First-principles data

formula; case; theory; remark; lower limit of log10 of the uptake rate on Cu(111) over that on Al2O3 (150 °C); lower limit of log10 of the uptake rate on Cu(111) over that on Al2O3 (250 °C); lower limit of log10 of the uptake rate on Cu(111) over that on Al2O3 (350 °C); upper limit of log10 of the uptake rate on Cu(111) over that on Al2O3 (150 °C); upper limit of log10 of the uptake rate on Cu(111) over that on Al2O3 (250 °C); upper limit of log10 of the uptake rate on Cu(111) over that on Al2O3 (350 °C)
clean Cu(111) vs. amorphous Al2O3 with 7.2 OH/nm²; initial uptake of bis(cyclopentadienyl)dimethylhafnium with no inhibitor, precursor at 10 Pa; transition-state theory on rev-vdW-DF2//r2SCAN+rVV10 (no better than guessing on published processes); "this method missed its lab check on sticking probabilities; first steps on ideal surfaces, not a film's selectivity; one patch of a glass that a learned potential made; the limits are for a further step that takes 1 s or no time; the slab has a lower form; this approach missed its lab check on selectivity; uptake on Cu(111) may be too high"; -12.6; -10.5; -8.7; -7.0; -5.7; -4.6